At the r2SCAN ΔSCF on r2SCAN+rVV10 geometries level, a Hf atom (bonded to 3 N and 5 C, and to F of the surface) of intact adsorbed HfCp(NMe2)3 on fluorinated (1̄11) facet of m-HfO₂ (θ_F = 18.3 nm⁻²) (θ = 0.76 nm⁻²) (remark: not checked against measurements; the surface is metastable, as it has a lower form; a bond of the surface opens; less sure for a transition metal in a compound) shows a hafnium 4f7/2 binding energy minus that of hafnium bonded to 3 nitrogen and 5 carbon atoms in gaseous HfCp(NMe2)3 of 2.10 eV, an initial-state part of the Hf 4f7/2 shift (relative to Hf bonded to 3 N and 5 C in gaseous HfCp(NMe2)3) of 2.87 eV and a final-state (screening) part of the Hf 4f7/2 shift (relative to Hf bonded to 3 N and 5 C in gaseous HfCp(NMe2)3) of -0.77 eV.